DFT results

Formula  Case  Functional  Remark  Result
amorphous ternary oxide containing indium and gallium in a mole ratio of 1 to 5  Ga atom (bonded to 6 O; 3.71 Å from the defect) at an O vacancy holding one H (charge -1; as H on metal; the missing O was bonded to 1 In and 2 Ga; nearest metals Ga at 1.7 Å, In at 1.9 Å, Ga at 2.1 Å, Ga at 3.1 Å and Ga at 3.6 Å)  r²SCAN  not checked against measurements; a learned potential made the glass; metals trap two of the electrons, and in HSE06 such forms are almost never as stable as charge +1; without the cell's charged background, about 0.2 eV higher per unit of positive charge; with the core hole its sign may differ  initial-state Ga 1s core-level binding energy shift relative to the Ga average in the defect-free film 0.07 eV; initial-state ΔBE(Ga 1s) vs. the same atom without the defect -0.01 eV
amorphous ternary oxide containing indium and gallium in a mole ratio of 1 to 2  Ga atom (neighbours O at 1.90, 1.98, 1.99, 2.00 and 2.00 Å; nearest metal Ga at 3.22 Å), non-defective cell, melt-quench realization 3  r²SCAN  not checked against measurements; a learned potential made the glass  initial-state Ga 1s core-level binding energy shift relative to the Ga average in the defect-free film 0.34 eV
amorphous ternary oxide containing gallium and zinc in a mole ratio of 5 to 1  Ga atom (bonded to 4 O and 1 H; to 5 O without the defect; 1.78 Å from the defect) at an O vacancy holding one H (charge +1; as H on metal; the missing O was bonded to 3 Ga; nearest metals Ga at 1.8 Å, Ga at 1.8 Å, Ga at 2.0 Å, Zn at 2.9 Å and Ga at 3.0 Å)  r²SCAN  not checked against measurements; a learned potential made the glass; without the cell's charged background, about 0.2 eV higher per unit of positive charge; with the core hole its sign may differ  initial-state Ga 1s core-level binding energy shift relative to the Ga average in the defect-free film 0.07 eV; initial-state ΔBE(Ga 1s) vs. the same atom without the defect 0.32 eV
amorphous ternary oxide containing gallium and zinc in a mole ratio of 2 to 1  Ga atom (bonded to 4 O; 3.81 Å from the defect) at interstitial H (charge -1; as a hydroxyl; nearest metals Ga at 2.4 Å, Ga at 2.4 Å, Ga at 2.6 Å, Ga at 2.9 Å and Ga at 3.0 Å)  r²SCAN  not checked against measurements; a learned potential made the glass; metals trap two of the electrons; includes a lasting rearrangement of the glass; without the cell's charged background, about 0.2 eV higher per unit of positive charge; with the core hole its sign may differ  initial-state Ga 1s core-level binding energy shift relative to the Ga average in the defect-free film 0.00 eV; initial-state ΔBE(Ga 1s) vs. the same atom without the defect -0.24 eV